First-principles data

non-crystalline Ga2O3, Ga atom (neighbours O at 1.87, 1.88 and 1.90 Å; nearest metal Ga at 2.99 Å; 3.79 Å from the defect) with the most spin in its sphere at an O vacancy holding one H (charge 0; as H on metal; the missing O was bonded to 3 Ga; nearest metals Ga at 2.0 Å, Ga at 2.1 Å, Ga at 2.1 Å, Ga at 3.0 Å and Ga at 3.2 Å) by HSE06 on r²SCAN geometries (remark: not checked against measurements; a learned potential made the glass; this method's Ga and In couplings were 30 to 70% too small in two measured radicals; the isotropic part lacks core polarization; this form is never the stable one in HSE06) → isotropic ⁶⁹Ga hyperfine interaction A_iso 3562 MHz, ⁶⁹Ga hyperfine tensor principal component with the smallest absolute value 3480 MHz, principal ⁶⁹Ga hyperfine coupling constant of intermediate magnitude 3480 MHz, gallium-69 principal hyperfine parameter A of largest magnitude 3725 MHz